First-principles data

r2SCAN ΔSCF on r2SCAN+rVV10 geometries predicts that a surface O atom (bonded to H and Zn, and to Si of the adsorbate; donating an H bond to O; 0.5 Å above the adsorbate-free surface's top heavy atom) beside intact adsorbed SiMe2(NMe2)2 on hydroxylated wz-ZnO(0001) (5.6 μ-OH nm⁻²) (coverage 0.92 per nm²) (remark: its lab check passed, but had no case like this; the slab has an unscreened polarization field; a bond of the surface opens) has a final-state (screening) part of the O 1s shift (relative to the substrate's own line) of 1.16 eV.